PET-OMat-S (machine-learned potential) predicts that Bi2In2Sb2Te9 in Cm (remark: doubtful: it includes the strain energy of another functional's geometry) has a heat of formation of -0.19 eV per atom.